Calculated properties

According to r2SCAN+rVV10, a top In atom (originally bonded to 3 O and 3 F) carrying 1 acac (the surface has 1 F fewer) on fluorinated (111) surface of cubic bixbyite In2O3, 3.4 F atoms/nm² (1.78 nm² cell) (remark: a state may be metastable) has a QTAIM charge of the In atom of 2.01 e, a Σq_Bader over the ligands of -0.68 e, an outward shift of the In atom of 0.03 Å, a shortest In-surface bond distance, d_min of 2.09 Å and a number of bonds anchoring the indium atom to the surface that remain of 5.